First-principles data

L12 VPd3, Mo substitutional on vanadium, with 25% molybdenum | r²SCAN | M_tot per cell: 6.478 μB | maximum local spin moment: 2.028 μB
WAlO4 (space group C2/m), Ge substituting for Al, 1 in 6 | LDA (remark: doubtful: the run may have ended in a false, metastable or unconverged electronic or spin state) | M_tot per cell: 0.001 μB | maximum local spin moment: 0.000 μB
triclinic KH4MnO2Cl3 (space group P-1, #2), neutral O self-interstitial, supercell of 44 atoms | PBEsol | M_tot per cell: 20 μB | maximum local spin moment: 4.283 μB
orthorhombic GaAlBN3 (space group Cmc2_1, #36), neutral B self-interstitial, supercell of 24 atoms | PBEsol | M_tot per cell: 1 μB | maximum local spin moment: 0.113 μB
rhombohedral CdSnO3 (space group R3c, #161), neutral F interstitial, supercell of 40 atoms | PBEsol+D3(BJ) | M_tot per cell: 1 μB | maximum local spin moment: 0.432 μB
hexagonal Bi2Ge3O9 (space group P6_3/m, #176), Si substitutional on Bi, 1 in every 4 substituted | r2SCAN+D3(BJ)-ATM | M_tot per cell: 1 μB | maximum local spin moment: 0.119 μB
triclinic ZnAlSiN3 (space group P1, #1), Pb substitutional on Al, 1 in every 6 substituted | SOGGA11 | M_tot per cell: 0.925 μB | maximum local spin moment: 0.165 μB
GaSb, Ag substitutional on Ga, with 3.7% silver | DD-RSH-CAM (remark: doubtful) | M_tot per cell: 2 μB
ZnHfN2 (space group P3m1), Si substituting for N (6-fold site), 1 in 18 | PBEsol | M_tot per cell: 1 μB | maximum local spin moment: 0.239 μB
orthorhombic ordered Rb0.8K0.2F (space group Immm, #71), neutral F vacancy defect (site 2 of 3), supercell of 30 atoms | PBEsol | M_tot per cell: 1 μB | maximum local spin moment: 0.020 μB
Pb7S5SeTe (space group Imm2), neutral Te-on-Pb antisite (site 7 of 7), 28-atom cell | SCAN+rVV10 | M_tot per cell: 0.000 μB | maximum local spin moment: 0.000 μB
triclinic In2Ga6AsSe7 (space group P1, #1), middle dopant–dopant configuration | SCAN+rVV10 | M_tot per cell: 0.000 μB | maximum local spin moment: 0.000 μB
M-type YTaO4, K substitutional on Y, 1 in every 8 substituted | r²SCAN | M_tot per cell: 2 μB | maximum local spin moment: 0.589 μB
In3GaSe4 (space group P-6m2), Sb substituting for Se (site 1 of 4), 1 in 24 | rVV10 (remark: doubtful) | M_tot per cell: 0.102 μB | maximum local spin moment: 0.021 μB
orthorhombic ordered Mg0.75Cd0.25O (space group Pmn2_1, #31), Na substitutional on Mg (site 2 of 2), 1 in every 12 substituted | r²SCAN | M_tot per cell: 1 μB | maximum local spin moment: 0.166 μB
rhombohedral RbK2SbBr6 (space group R3, #146), neutral K vacancy defect (site 1 of 2), supercell of 40 atoms | r²SCAN | M_tot per cell: 1 μB | maximum local spin moment: 0.050 μB
triclinic FeTi2O5 (space group P-1, #2), neutral Ti vacancy defect, supercell of 32 atoms | PBEsol (remark: doubtful: two programs disagree under PBEsol) | M_tot per cell: 0.000 μB
sulvanite-type Cu3VTe4, Ni substitutional on Cu, 1 in every 12 substituted | PBEsol (remark: doubtful) | M_tot per cell: 0.409 μB | maximum local spin moment: 0.181 μB
BaV3O8 (space group P21/m), Mn substituting for V (site 1 of 3), 1 in 12 | r²SCAN | M_tot per cell: 6 μB | maximum local spin moment: 2.472 μB
YSeO3F (space group P21/c), Ga substituting for Se, 1 in 4 | optB86b-vdW | M_tot per cell: 0.999 μB | maximum local spin moment: 0.211 μB
tetragonal ordered Rb0.5Na0.5MgP (space group P4mm, #99), Ba substitutional on Rb, 1 in every 8 substituted | r²SCAN (remark: doubtful) | M_tot per cell: 0.500 μB | maximum local spin moment: 0.056 μB
monoclinic LaPO4 (space group P2_1/c, #14), Cl substitutional on O (site 2 of 4), 1 in every 16 substituted | PBEsol (remark: doubtful: it relaxed to a cell whose proportions differ from the given one's by over 8%) | M_tot per cell: 1 μB | maximum local spin moment: 0.179 μB
orthorhombic Sc2TiO5 (space group Cmc2_1, #36), Ca substitutional on Sc (site 1 of 2), 1 in every 12 substituted | r2SCAN+rVV10 | M_tot per cell: 1 μB | maximum local spin moment: 0.484 μB
AlSb, Ru substitutional on Al, 1 in every 16 substituted | LDA | M_tot per cell: 0.990 μB | maximum local spin moment: 0.446 μB